Q: What does rev-vdW-DF2 give for Co on Rh(111) in pseudomorphic registry (remark: the same calculation in r2SCAN+rVV10 missed its lab check on wetting)?
A: The per-atom energy of deposited monolayer 1 relative to the unstrained bulk metal (negative if the film wets the substrate) is 0.23 eV, the energy per atom to add ML 2, referenced to strain-free bulk metal is 0.04 eV, the energy per atom to add ML 3, referenced to strain-free bulk metal is 0.23 eV, the formation energy of the first monolayer per unit area, from the bulk metal and the bare substrate is 0.59 J m⁻², the Eb(1 ML) = (E_slab + N E_atom − EML/slab)/N is 4.94 eV and the energy per atom to bury the first monolayer beneath the top substrate layer is -0.24 eV.